Simulation summary

At the HSE06 (partly with r²SCAN force constants) + T-matrix level, tantalum incorporated on the carbon sublattice (TaC) in 4H-carborundum (P6₃mc, No. 186) (4H polytype, Ta displaced from the quasi-cubic C site into a vacancy-interstitial-like configuration, q = +3) (remark: not checked against measurements; the defect's scattering is probably a little low; a charged defect's resonance can depend on the cell's size; from a small supercell, whose images affect the defect strongly) shows a lowest-lying phonon scattering resonance frequency, phase-shift derived, sharp or broad of 3.4 THz.